Calculated properties

one-shot HSE06 on r2SCAN+rVV10 orbitals and geometries run on polar o-phase (Pca21) Hf0.5Zr0.5O2 (101) film with 8 layers of metal ions and vacuum on both sides, polar axis c, Hf and Zr in alternate planes, with 3 H2O taken up on each face and 1 × (H⁺ taken off on the positive face and H⁺ added on the negative face) per 37 Å² cell (remark: not checked against measurements; sensitive to the arrangement of H; the k-mesh can miss a band edge) finished: bulk-referenced electron affinity (negative polarization face) = 0.54 eV